compound, symmetry, case, theory, remark, result
BSG dielectric containing four boron atoms per 15 silicon atoms (represented by Si30B8O72), -, "reaction Si-O + H2 → Si-H + H-O of one molecule with one Si-O bond, at one 1.63 Å bond picked for a low transition state and for a low product, with the attacked Si bonded to 4 O, and the leaving O to 1 B and 1 Si at an angle of 137° to the bond", PBE0-D3(BJ) on r2SCAN+rVV10 geometries, the same calculation in r2SCAN+rVV10 missed its lab check on reaction energies; the glass is a bond-switching model, "energy of reaction from the separated gas molecule and glass, negative when energetically favored 0.40 eV"
amorphous gallium zinc oxide with an atomic Ga:Zn ratio of 5:1, -, "Zn atom (bonded to 4 O at 1.91 to 2.02 Å), defect-free, quenched sample 5", r2SCAN with semicore states, such values missed their lab check; a learned potential made the glass, nuclear quadrupole coupling constant C_Q of ⁶⁷Zn 19.9 MHz
amorphous In-Ga-Zn oxide (In:Ga:Zn = 2:3:1), -, "O atom (neighbours Ga at 1.82 Å (which has 4 O), Ga at 1.84 Å (4 O), In at 2.25 Å (6 O)), defect-free, quenched sample 3, 1 eV broadening, energy scale calibrated to ZnO's measured peak", r2SCAN with a full core hole, such values missed their lab check; a learned potential made the glass, "oxygen K-edge XAS onset (0.25 Mb cross-section threshold) 532.48 eV; center of mass of the O K-edge XAS spectrum between 528 and 548 eV 538.60 eV; E_peak (O K-edge XAS, peak 1 of 2) 535.1 eV; E_peak (O K-edge XAS, 2nd of 2 peaks) 537.9 eV"
the reaction HfF* + H* → Hf* + HF* on Si-terminated HfSi(210) (axes b < c < a), -, -, harmonic transition-state theory on rev-vdW-DF2, this method missed its lab check on barriers, "log10(k_rev/s⁻¹) at 300 °C, per site at unit coverages 10.5"
cubic gallium(III) arsenide, -, "(Cu_{Ga} + Si_{Ga}) complex, charge -1, Cs symmetry, local vibrational mode: the 3rd highest of 3", PBEsol at r2SCAN's lattice, -, harmonic frequency calculated in the 64-atom host supercell with one k-point 352 cm-1
"ZrO2(-111) (monoclinic, hydroxylated, bridging OH at 4.5 nm⁻²)", -, "C atom (bonded to O, and to Zr of the surface) of intact adsorbed CO, coverage 0.75 per nm²", r2SCAN on r2SCAN+rVV10 geometries, "less sure, as electrons probably drifted into a level that the hole pulls down", q_Bader(C) with the core hole (hole charge included) 0.72 e; gain in QTAIM electron population of the adsorbate due to the core hole (exaggerates the charge transfer) 0.69
the gas-phase dissociative ionization e⁻ + NbF4(OiPr) → NbF4 + OiPr⁺ (rearranged) + 2 e⁻, -, -, B2GP-PLYP-D3(BJ)//ωB97X-D3(BJ), not checked against measurements, minimum energy thermochemically required for the reaction at 0 K 9.80 eV
gas-phase ion-pair formation e⁻ + Pd(OH)(dmap) → Pd(dmap)⁺ + OH⁻ + e⁻, -, dmap: 1-dimethylamino-2-propoxo, r2SCAN-D4//ωB97X-D3(BJ), not checked against measurements, minimum energy thermochemically required for the reaction at 0 K 8.02 eV
SiO2 on the (110) surface of Si0.75Ge0.25 constrained in plane to the silicon lattice, -, "Si atom (bonded to 1 F at 1.62 Å and 3 Si at 2.34 to 2.37 Å; bonded to the added F; 1.0 Å into the Si0.75Ge0.25 from the interface) at a Si dangling bond (backed by three Si, a centre of the Pb family) with added F (charge 0; 0.3 Å into the Si0.75Ge0.25 from the interface) in a stack", r2SCAN ΔSCF on HSE06 geometries, atoms' shifts narrowly missed their lab check; one small model of the interface; the frozen core made Si's shifts 12% too large in test molecules, Si 2p BE shift (reference: mean line position inside defect-free Si0.75Ge0.25) 0.98 eV
bare Pt(111), -, "surface Pt atom (bonded to 11 Pt, and to Al of the adsorbate; 2.2 Å below the adsorbate-free surface's top heavy atom; one of 3 alike) beside the adsorbed product of the step AlMe2* → AlMe* + Me* (earlier: AlMe3 monomer dissociates at its bond to Me), coverage 0.94 per nm²", RPBE ΔSCF on r2SCAN+rVV10 geometries, "its lab check passed, but had no case like this; one Me had left the Al atom beforehand, which the equation doesn't show; the program warned about the relaxation's electronic state; the product may have lower forms", Pt 4f7/2 core-level binding energy relative to E_F (calibrated against one experimental peak) 71.11 eV; Pt 4f7/2 core-level shift with respect to the substrate line 0.05 eV
Si3H8 on the Si-terminated (10-12) surface of TaSi2 precovered with 15.7 F/nm², -, 1.53 nm² cell, rev-vdW-DF2, this method missed its lab check on clean surfaces; the surface itself rearranges; the layer rearranges into a lower form than its reference; an adsorbed state may be short-lived; it may split as it lands; the layer has a lower arrangement that the search missed; the search may have missed a lower arrangement of the layer; may include a further rebuilding of the surface; the clean surface was searched harder than the layer; it binds differently on the clean surface, ΔE_ads relative to the clean surface (positive = weaker adsorption) 0.70 eV
low-cristobalite SiO2(101) (single-silanol coverage: 4.9 nm⁻²), -, "band of the bend of OH bonded to B and Hf (the higher in wavenumber of 2 such; one mode per cell) at the reacting site after the step B-O-H* + HfCl4 → B-O-HfCl3* + HCl (earlier: BCl3 binds at O-H and loses Cl as HCl, then H2O replaces the grafted group's Cl with OH, releasing HCl (twice)), 1.6 nm² cell", DFT (PBEsol), such values missed their lab check in r2SCAN+rVV10; the product may have lower forms, harmonic frequency ω 950 cm-1
Ni3Sn4, C2/m, -, PBEsol + Boltzmann transport, the same calculation in r2SCAN missed its lab check, "xx component of the phonon-limited resistivity tensor at T = 295 K, a direction 18.0 μΩ-cm; intrinsic (phonon) resistivity ρ_yy along b at 295 K 8.68 μΩ-cm; phonon-limited ρ_zz at T = 295 K 16.1 μΩ-cm; ρ_xz at 295 K (phonon-limited) 6.04 μΩ-cm; phonon-limited electrical resistivity at 295 K, averaged over directions 12.0 μΩ-cm"
dangling bond on a Si atom with two Si-Ge bonds and one Si-O bond near the interface of a HfO2/SiO2 gate stack on Si0.75Ge0.25(001) pseudomorphically strained to Si, -, "0.4 Å into the Si0.75Ge0.25 from interface 4, the lower (001) face of Si0.75Ge0.25 against SiO2, total charge 0, reaction: Si• + HF → Si-F + H", r2SCAN+rVV10, "one path at one site in one model; the released atom ends up bonded, not free; an end point may not be fully relaxed; the path dips below its start; not checked against measurements", ΔE_rxn -1.14 eV
amorphous gallium zinc oxide with an atomic Ga:Zn ratio of 1:2, -, "Zn atom (bonded to 4 O; 3.72 Å from the defect) at an O vacancy with one H 2.8 Å away (charge -1; as H on metal; the missing O was bonded to 3 Ga; the metals nearest to the vacant site are Ga at 1.5 Å, Ga at 1.6 Å, Ga at 2.5 Å, Zn at 3.3 Å and Zn at 3.7 Å)", r2SCAN meta-GGA, "such values missed their lab check; a learned potential made the glass; metals trap two of the electrons, and in HSE06 such forms are almost never as stable as charge +1", nuclear quadrupole coupling constant C_Q of ⁶⁷Zn 20.8 MHz; η (EFG) 0.24
Cu GB diffusion in fcc Rh (along the Σ3(112)[1-10] STGB), -, -, RPBE, the same calculation in r2SCAN missed its lab check, activation energy for migration of the Cu–vacancy pair on Rh sites along [1-10] 0.82 eV; activation energy for migration of the Cu–vacancy pair on Rh sites along [11-1] 0.90 eV; migration energy of the Cu interstitial or interstitialcy along [1-10] 0.80 eV; migration energy of the Cu interstitial or interstitialcy along [11-1] 1.28 eV
Ag_Si defect 0.5 Å beneath the Si/Ti-terminated (131) surface of C54 TiSi2, -, axes a < b < c, rev-vdW-DF2, this method missed its lab check on pure metals, Ag_Si defect formation energy with chemical potentials from solid Ag and solid Si 0.86 eV; ΔE_seg (this site minus the equivalent site at 4.6 Å depth) -1.36 eV
bare Au(111), -, "ordered monolayer of the carboxylic acid C12H24O2 (R-COOH → RCOO* + ½ H2, R = undecyl), 3.92 molecules per nm², 2 per cell", r2SCAN+rVV10 on rev-vdW-DF2 geometries, this kind of calculation missed its lab check; such changes were mostly too negative; without the herringbone reconstruction, WF shift vs. uncoated substrate -0.55 eV
trimolybdenum silicide, Pm-3n, "freestanding 0.74-nm-thick (111)-oriented thin film, 11 atomic layers, both faces Si-terminated, 300 K, current along [1-21]", RPBE on rescaled r2SCAN geometries, not checked against measurements, "ballistic-limit G/W 3.24 G₀/nm; Sharvin conductance per unit area 0.336 ×10¹⁵ S/m²; specific ballistic conductance (G/A) divided by its bulk value 0.434; bulk-normalized conductivity (CRTA, same τ as bulk) 0.116"
clean Co(0001), -, "band of the antisymmetric Hf-Cl stretch of Cl bonded to Hf (one mode per cell) at the reacting site after the step HfCl4 → HfCl3* + Cl*, 0.8 nm² cell", rev-vdW-DF2, not checked against measurements; the product may have lower forms, absolute IR intensity A per cell (E-field perpendicular to the surface) 1.0 km/mol
Zn4SeS3, P-43m, "B_{S}, an ordered alloy", HSE06 hybrid DFT, the host's gap may be too narrow, (0/-) CTL above the VBM 1.35 eV; (0/-) CTL below the CBM 1.69 eV; (-/2-) CTL above the VBM 2.50 eV; (-/2-) CTL below the CBM 0.54 eV
"bare, unpassivated (001) surface of the monoclinic polymorph of HfO2", -, "Cl atom (bonded to Si; one of 2 alike) of intact adsorbed SiCl4, coverage 0.95 per nm²", r2SCAN ΔSCF on r2SCAN+rVV10 geometries, "not checked against measurements; the surface is metastable, as it has a lower form; at best metastable, as a reacted form is lower", Cl 2p3/2 XPS chemical shift referenced to the Cl atom bonded to Si in the free SiCl4 molecule -3.52 eV; initial-state contribution to the Cl 2p3/2 core-level shift relative to Cl bonded to Si in gas-phase SiCl4 -2.23 eV; final-state contribution to the Cl 2p3/2 core-level shift relative to Cl bonded to Si in gas-phase SiCl4 -1.29 eV
α-aluminium oxide, R-3c, "Li_{Al}, net spin 0 μB at charge 0 and 1 μB at charge -1", HSE06 hybrid DFT, -, (0/-) CTL above the VBM 1.19 eV; (0/-) CTL below the CBM 6.93 eV
wurtzite gallium(III) nitride, P63mc, "(B_{Ga} + Mg_{Ga}) complex, charge 0, spin 1/2, about C1 symmetry, nucleus: N with 3 Ga at 1.93 to 1.94 Å, with the most spin", DD-PBE0 on HSE06 geometries, -, isotropic part of the nitrogen-14 hyperfine tensor 28.9 MHz; ¹⁴N anisotropic hyperfine constant b (A∥ = a + 2b) 37.1 MHz; e²Qq/h (¹⁴N) 4.38 MHz; local spin population from Voronoi analysis 0.808 electrons
aqueous H2SO5 oxidation of Si(OH)F2-CH2SiH3 at its Si-C bond (cluster model of SiC or SiCO), -, "3 further explicit waters, etchant at 1 mol/L, its parts already together, an alternative to the lowest path found, multistep oxidation", r2SCAN-D4/SMD//B3LYP-D4, this method missed its lab check, "overall free-energy barrier ΔG‡ (25 °C, largest climb from the reactants or any earlier minimum) 81.7 kJ/mol"
O vacancy with added Cl near the amorphous La2O3/amorphous SiO2 interface, -, 1.8 Å into the amorphous La2O3 from interface 1, HISS, one site in one model; shallow levels aren't counted; includes a wider rearrangement of the stack, "stable defect charge at E_F − E_V = 0, with E_V that of a-La2O3 1 e; stable defect charge for the Fermi level at the bottom of the conduction band of amorphous La2O3 -1 e"
amorphous indium gallium zinc oxide with an atomic ratio of In:Ga:Zn = 1:2:1, -, "O atom (bonded to 2 In, 1 Ga and 1 Zn; 2.68 Å from the defect) at an O vacancy holding one H (charge +1; as H on metal; the missing O was bonded to 1 In and 2 Ga; nearest metals Ga at 1.8 Å, In at 2.3 Å, Zn at 2.8 Å, Zn at 2.8 Å and Zn at 3.1 Å)", HSE06 on r2SCAN geometries, such values missed their lab check; a learned potential made the glass, ¹⁷O NMR quadrupolar coupling parameter C_Q 2.35 MHz
amorphous indium zinc oxide with an atomic In:Zn ratio of 1:2, -, "12 non-hydroxyl O atoms (those within 4 Å of the defect) at interstitial H (charge -1; as a hydroxyl; nearest metals Zn at 2.5 Å, Zn at 2.5 Å, In at 2.7 Å, In at 2.9 Å and Zn at 3.0 Å)", r2SCAN meta-GGA, "not checked against measurements; a learned potential made the glass; it may ionize in a larger cell; metals trap two of the electrons, and in HSE06 such forms are almost never as stable as charge +1; includes a lasting rearrangement of the glass; without the cell's charged background, about 0.2 eV higher per unit of positive charge", mean initial-state O 1s core-level shift (CLS) in binding energy vs. the same atoms without the defect -0.17 eV
"p(2×2)-O/Ir(111) (0.25 ML, fcc hollow)", -, "C atom (bonded to 3 H, and to Ir of the surface) of intact adsorbed CH3, coverage 0.98 per nm²", PBEsol ΔSCF on r2SCAN+rVV10 geometries, -, C 1s core-level binding energy relative to E_F (calibrated against one experimental peak) 282.52 eV
Ni3Al, Pm-3m, "N migration by the interstitial mechanism, under 1 bar each of NH3 and H2, as if the solution stayed dilute and no compound formed", r2SCAN + harmonic transition-state theory, "not checked against measurements; run without spin, though r2SCAN would give the crystal moments; beyond the dilute limit, so only a formal value", "log10 P (permeability in atoms/m/s, T = 800 °C) 11.7"
"a-Si2N2O carrying 1.7 NH2, 3.4 OH and 3.4 NH groups per square nanometre", -, "F atom (in C2HF3O2; bonded to C; one of 3 alike) of reacted CF3COOH (inserted into a surface Si-N bond), coverage 0.85 per nm²", PBEsol ΔSCF on r2SCAN+rVV10 geometries, "its lab check passed, but had no case like this; one small patch, and a learned potential made the glass; the surface is metastable, as it has a lower form; other products may be lower", "F 1s core-level binding energy (CLBE, from the surface's pre-adsorption vacuum level, aligned to one measured peak) 693.09 eV"
CH3 adsorbed on (10-15)-oriented Ru precovered with ethylbenzene at 1.8 × 10¹⁴ molecules/cm², -, "1.69 nm² cell, PhEt: ethylbenzene", RPBE//rev-vdW-DF2, the same calculation in rev-vdW-DF2 missed its lab check on clean surfaces; the clean surface's cell may differ in width, ΔE_ads relative to the clean surface (positive = weaker adsorption) 0.40 eV